Hf3MoC4 (P-1), Si substituting for C (next to 5 Hf and 1 Mo), 1 in 16
functional: r2SCAN+SOC
remark: doubtful: it includes the strain energy of another functional's geometry
energy of substitution: 3.46 eV